Ag<sub>13</sub>In<sub>3</sub> (Amm2, No. 38) / BEEF-vdW / mean density of states in a window of roughly ±0.4 eV centred on E<sub>F</sub>: 0.309 states/eV per atom